Computed values

| Compound | Symmetry | System | Theory | Remark | Surface energy [J/m²] |
|---|---|---|---|---|---|
| MgNi2Sb | Fm-3m | (110) surface, 8.6 Å film | HSE06 | doubtful: it includes the strain energy of another functional's geometry | 0.9 |